Simulation summary

[r2SCAN] monoclinic Al₇BN₈ [Cm], Cr incorporated on the B sublattice (CrB), atomically ordered alloy: Bader charge on Cr for defect charge state q = +3 = 1.91 e, Bader charge on Cr for defect charge state q = +2 = 1.85 e, Bader charge on Cr for defect charge state q = +1 = 1.76 e, Bader charge on Cr for defect charge state q = 0 = 1.60 e, Bader charge on Cr for defect charge state q = -1 = 1.29 e, Bader charge on Cr for defect charge state q = -2 = 0.87 e